## tetragonal V$_{4}$TiNbGa$_{4}$ [P4/m]
PET-MAD-S 1.6 (machine-learned potential) results
formation energy: -0.28 eV per atom

## trigonal CaPdSeO$_{6}$ [P312]
HSE06 hybrid DFT results
calculated widest gap in the density of states around E$_{F}$: 3.563 eV
calculated E$_{LUMO}$ − E$_{HOMO}$: 3.563 eV

## tetragonal AgCd$_{2}$InSe$_{4}$ [I$\bar{4}$2m], substitutional Hg on the Ag site ($\mathrm{Hg_{Ag}}$), 1 of 4 replaced
HSE06 hybrid DFT results
calculated widest gap in the density of states around E$_{F}$: 0.908 eV
calculated E$_{LUMO}$ − E$_{HOMO}$: 0.000 eV

## monoclinic ordered Cd$_{0.375}$Hg$_{0.125}$Zn$_{0.5}$S [Pm], substitutional Au on the Zn site ($\mathrm{Au_{Zn}}$) (site 1 of 4), 1 of 8 replaced
r2SCAN+rVV10 results
substitutional energy: 2.91 eV

## AgInTe2 [Pna21], Pb substituting for In, 1 in 8
r2SCAN meta-GGA results
cell parameter a: 7.943 Å
b: 9.202 Å
cell parameter along the c axis: 7.568 Å
average distance from the impurity site to the 4 nearest atoms: 3.014 Å
relative change in volume per atom: 1.323 %

## Ir7NiGe4 [C2/m]
r2SCAN meta-GGA results
cell parameter a: 12.07 Å
b: 3.883 Å
cell parameter along the c axis: 8.357 Å
mass density: 16.64 g/cm³
average nearest-neighbor distance: 2.518 Å
angle β between the conventional lattice vectors a and c: 120.2 degrees

## tetragonal Ba$_{2}$CuN$_{2}$ [I4/mmm], neutral Cu vacancy defect ($\mathrm{Vac_{Cu}}$), 25-site supercell, all Δμ = 0 relative to the elemental phases
MACE-MPA-0 (machine-learned potential) results
formation enthalpy: 2.22 eV

## tetragonal Fe$_{3}$Co$_{3}$Pt$_{2}$Ni$_{2}$ [P4mm]
SevenNet-l3i5 (machine-learned potential) results
bulk modulus: 156 GPa

## trigonal LiGaPb$_{2}$O$_{6}$(10$\bar{1}$0) surface [P$\bar{3}$1m], 4.7 Å thick layer
HSEsol results
calculated minimum direct energy gap: 1.547 eV

## FeRu3Ga2 [Amm2]
r2SCAN meta-GGA results
mean atomic volume: 13.4 A^3/atom

## monoclinic MgSnFeF$_{6}$(100) surface [C2], 5.3 Å thick layer
r2SCAN meta-GGA results
electron affinity χ: 2.92 eV

## anti-Th3P4-type Gd$_{4}$Sb$_{3}$, substitutional Sr on the Gd site ($\mathrm{Sr_{Gd}}$), 1 of 16 replaced
SevenNet-0 (machine-learned potential) results
substitutional energy: 0.20 eV

## monoclinic Ca$_{3}$Pt$_{6}$PdB$_{2}$ [C2/m], substitutional Cu on the Pt site ($\mathrm{Cu_{Pt}}$), 1 of 18 replaced
r2SCAN+rVV10+SOC results
near-Fermi-level density of states (DOS, window half-width ≈ 0.4 eV): 0.250 states/eV per atom

## La3In2Ga [P-3m1], (10-10) surface, 18.8 Å film
HSE06 hybrid DFT results
calculated E$_{g}$: 0.00 eV

## CoC$_{4}$N$_{2}$H$_{4}$Cl$_{2}$, neutral antisite C on the Cl sublattice ($\mathrm{C_{Cl}}$) in a sheet, calculated in a cell of 26 atoms
DFT (PBEsol) results
remark: doubtful
valence band maximum below the vacuum level: 4.36 eV

## monoclinic NbMo$_{3}$S$_{3}$Se$_{5}$ [Cm]
rVV10 results
near-Fermi-level density of states (DOS, window half-width ≈ 0.4 eV): 0.366 states/eV per atom

## tetragonal BaMn$_{2}$Bi$_{2}$(100) surface [I4/mmm], 9.1 Å thick layer
DFT (PBEsol) results
remark: not the ground state
work function: 3.78 eV

## Nb3Ir [Pm-3n], Ge substituting for Nb, 1 in 24
r2SCAN meta-GGA results
cell parameter a: 5.139 Å
average distance from the impurity site to the 14 nearest atoms: 2.983 Å
relative change in volume per atom: -0.669 %

## rhombohedral Ca$_{3}$Pt$_{8}$In [R3m], substitutional Sn on the In site ($\mathrm{Sn_{In}}$), 1 of 4 replaced
r2SCAN meta-GGA results
cell parameter a: 5.394 Å
cell parameter along the c axis: 26.38 Å
average distance from the impurity site to the 16 nearest atoms: 3.193 Å
relative change in volume per atom: 0.087 %

## monoclinic CsHgFCl$_{2}$ [P2$_{1}$/m], substitutional O on the F site ($\mathrm{O_{F}}$), 1 of 6 replaced
vdW-DF-cx results
net spin magnetic moment per cell: 1 μB
largest local magnetic moment (spin contribution): 0.841 μB

## SrNi2ZnF8 [Cmmm], S substituting for F (next to 2 Ni and 1 Zn), 1 in 32
r2SCAN+rVV10 results
substitutional energy: 3.94 eV

## InSeO3F [P-1], (001) surface, 13.1 Å film
DFT (PBEsol) results
calculated minimum direct energy gap: 3.576 eV

## cubic Nb$_{15}$In [Pm$\bar{3}$m], neutral Nb vacancy defect ($\mathrm{Vac_{Nb}}$) (site 2 of 4), calculated in a cell of 32 atoms
r2SCAN meta-GGA results
average displacement of first-nearest-neighbor atoms away from the defect site: -0.113 Å
maximum displacement of a host atom from its unrelaxed position: 0.129 Å

## Sc2CuGe2 [C2/m], (010) surface, 4.0 Å film
r2SCAN meta-GGA results
near-Fermi-level density of states (DOS, window half-width ≈ 0.2 eV): 0.496 states/eV per atom

## trigonal ordered W$_{0.75}$Mo$_{0.25}$S$_{0.5}$Se$_{1.5}$ [P3m1], substitutional Br on the S site ($\mathrm{Br_{S}}$) (next to 3 Mo), Br doping level: 25%
r2SCAN+D3(BJ) results
cell parameter a: 3.271 Å
cell parameter along the c axis: 26.05 Å
average distance from the impurity site to the 3 nearest atoms: 2.694 Å
relative change in volume per atom: 1.384 %

## triclinic Cs$_{2}$Rb$_{2}$K$_{4}$PdPt$_{3}$Te$_{8}$ [P1]
r2SCAN meta-GGA results
mean atomic volume: 35.2 A^3/atom

## LaGa2Si2 [P-3m1], As substituting for Si, 1 in 18
PET-MAD-S 1.6 (machine-learned potential) results
substitutional energy: -0.78 eV

## Ag8Ga [I4/mmm]
SevenNet-l3i5 (machine-learned potential) results
mean atomic volume: 17.9 A^3/atom

## monoclinic HfNb$_{5}$C$_{4}$(100) surface [C2/m], 19.9 Å thick layer
DFT (PBEsol) results
surface energy σ: 2.40 J/m^2

## monoclinic Sc$_{4}$AuSeS$_{2}$ [P2/m], neutral Se vacancy defect ($\mathrm{Vac_{Se}}$), calculated in a cell of 32 atoms
DFT (PBEsol) results
near-Fermi-level density of states (DOS, window half-width ≈ 0.4 eV): 0.602 states/eV per atom

## rhombohedral IrCo$_{2}$Al$_{4}$(0001) surface [R$\bar{3}$m], 6.5 Å thick layer
r2SCAN meta-GGA results
average nearest-neighbor distance: 2.449 Å
distance between the top and bottom atomic planes of the slab: 4.970 Å
minimum interatomic distance: 2.421 Å

## PbZnSeTe, In substituting for Pb in a sheet, 1 in 9
r2SCAN meta-GGA results
cell parameter a: 4.260 Å
thickness between the outermost atoms: 5.057 Å
average distance from the impurity site to the 4 nearest atoms: 2.689 Å
per-atom area change ΔA/A$_{0}$: -0.306 %